Calculated properties

compound, system, method, remark, adsorption energy (negative if bound) [eV]
aniline adsorbed on α-cristobalite SiO2(101) with 4.9 Si-CH3 per nm², molecularly adsorbed at 0.61 per nm², HSE06-D3//r2SCAN+rVV10, not checked against measurements, -0.55